Calculated properties

## tetragonal MnCuAs (P4/nmm), (001) surface
RPBE results
H adsorption energy (RPBE): 0.25 eV

## Pt₂CsP₂(11-1) surface (C2/m)
r2SCAN results
work function: 3.99 eV

## cesium nitrite (Cm)
r²SCAN+rVV10 results
mass density: 3.32 g/cm^3
formation energy with respect to competing phases: 32 meV atom⁻¹
cohesive energy (E_coh): 3.84 eV atom⁻¹
lab value: CsNO2 (cubic, Pm-3m): density 3.5 g/cm³

## NiPrH₃(111) surface (Cmcm), treated as non-magnetic
r2SCAN results
surface energy per unit area: 0.81 J/m²

## MoPbLi₂O₆ (R3)
r²SCAN+rVV10 results
magnetization M: 0.00 μ_B/atom

## WS2, doped with 10^20.7 cm⁻³ Nb, grown at 1100 °C with anion share 0.85
VASP (PBEsol) results
remark: in holes, at the solubility limit
log10 of the maximum achievable doping in cm⁻³: 20.95

## thallium arsenic selenide (R3m)
HSE06 results
calculated smallest valence-to-conduction band separation at the same k-point: 1.27 eV
lab value: band gap 1.3 eV

## GaRbO₂ (I-42d)
an optimally tuned hybrid (PBE-based) results
tuned SR EXX fraction: 27.5 %
spread of the Wannier function used for tuning: 2.74 Å²

## InTaN2 (R-3m)
r2SCAN results
mass density: 9.48 g/cm^3
cohesive energy (E_coh): 5.75 eV atom⁻¹
density of states at the Fermi level: 0.061 per eV per atom

## Pb2CdF6 (P-3m1)
r2SCAN results
enthalpy of formation: -2.52 eV atom⁻¹

## singly negative NV centre with back-site tin in zinc-blende SiC subjected to a lattice strain of (+0.5, +0.5, 0) percent
VASP (PBE) results
D_ZFS: 1469 MHz
ZFS parameter E: 53.2 MHz
isotropic ¹³C HFCC at C1: 56.9 MHz

## Al₃AuRu₂(001) surface (P4/mmm)
r2SCAN results
remark: on the Au side of (001), nearest to Au
dissociative adsorption barrier of gas-phase H₂ (r2SCAN): 0.70 eV
r2SCAN transition-state energy for H₂ dissociation: 0.70 eV
dissociative chemisorption energy of H₂ with fragments on neighbouring sites at the r²SCAN level: -0.13 eV

## cadmium fluoride (P-3m1)
r²SCAN+rVV10 results
mass density: 5.99 g/cm^3
formation energy with respect to competing phases: 140 meV atom⁻¹
cohesive energy (E_coh): 3.42 eV atom⁻¹
lab value: CdF2 (Fm-3m): density 6.33 g/cm³ (298 K), cohesive energy 3.32 eV per atom (heats of formation)

## 2H-aluminum phosphide
HSE06 results
calculated bandgap: 2.67 eV
lab value: AlP (F-43m): band gap 2.42 eV (298 K)

## Li2PdSb (Fm-3m), (311) surface
r2SCAN results
surface energy per unit area: 0.35 J/m²

## CeSrN₂ (R-3m)
r2SCAN results
mass density: 6.19 g/cm^3
formation energy with respect to competing phases: -115 meV atom⁻¹
cohesive energy (E_coh): 5.24 eV atom⁻¹

## NiDyGe₂(111) surface (Cmcm), treated as non-magnetic
r2SCAN results
surface energy per unit area: 1.24 J/m²

## WSe₂ containing 10^20.6 Nb atoms/cm³, grown at 1100 °C and anion richness 0.8 (0 = anion-poor, 1 = anion-rich)
Our DFT code (r²SCAN) results
remark: in holes, at the solubility limit
log10 of the maximum achievable doping in cm⁻³: 21.03

## Y2GeI2 (R-3m)
rev-vdW-DF2 results
enthalpy of formation: -1.29 eV atom⁻¹

## NiCuBa₂N₂ (P2₁/c)
r2SCAN results
mass density: 5.68 g/cm^3
cohesive energy (E_coh): 4.21 eV atom⁻¹
density of states at the Fermi level: 0.38 per eV per atom

## Lu4Pd3 (I-43d)
r2SCAN results
mass density: 10.87 g/cm^3
formation energy with respect to competing phases: 64 meV atom⁻¹
cohesive energy (E_coh): 4.99 eV atom⁻¹
density of states at the Fermi level: 0.52 per eV per atom

## defect chalcopyrite magnesium gallium selenide
r²SCAN+rVV10 results
magnetization M: 0.00 μ_B/atom

## niobium monosulfide (P4/nmm)
r2SCAN results
mass density: 6.52 g/cm^3
formation energy with respect to competing phases: 241 meV atom⁻¹
cohesive energy (E_coh): 5.60 eV atom⁻¹
density of states at the Fermi level: 0.64 per eV per atom

## YRe2 (P63/mmc)
r2SCAN results
atomic volume: 18.6 A^3/atom

## Al₂Ga₂Pt₃Pd(100) surface (P2₁)
RPBE results
H adsorption energy (RPBE): 0.32 eV
DFT-RPBE CO adsorption energy: -0.66 eV
DFT-RPBE adsorption energy of atomic hydrogen minus that of CO: 0.98 eV

## γ-copper(I) iodide, substitutional tellurium on the iodine site
the study of a defect (r²SCAN+rVV10, against HSE06's band edges) results
defect formation enthalpy at mid-gap EF under the growth conditions most favourable to the defect: -0.04 eV

## AlCsS₂ (C2/c)
HSE06 results
calculated bandgap: 4.67 eV

## Sn₂AgPtLa (P4/nmm)
PBEsol results
calculated bandgap: 0.00 eV

## PtNiGe(21-31) surface (P-62m), treated as non-magnetic
r2SCAN results
surface energy per unit area: 1.41 J/m²

## Ba2IrPtGa2 (P21), (110) surface
r²SCAN+rVV10 results
surface energy per unit area: 0.85 J/m²

## HgSrRb₂F₆ (P2₁/c)
LDA results
magnetization M: 0.00 μ_B/atom

## Al₆Sr₂O₁₁ (Pnnm)
r2SCAN results
mass density: 3.79 g/cm^3
formation energy with respect to competing phases: -3 meV atom⁻¹
cohesive energy (E_coh): 6.30 eV atom⁻¹